SnZnSSe (R3m), neutral Se vacancy, 28-atom cell, from the pure elements; MACE-MPA-0 (machine-learned potential) (remark: doubtful: it includes the strain energy of another functional's geometry); energy of formation 1.98 eV
SiC7 (P-43m); GGA-PBEsol; crystallographic density D<sub>x</sub> 3.422 g/cm³; mean nearest-neighbor separation 1.625 Å; lattice constant a 3.790 Å; average distance between C and its 4 nearest neighbours 1.628 Å; average distance between Si and its 4 nearest neighbours 1.759 Å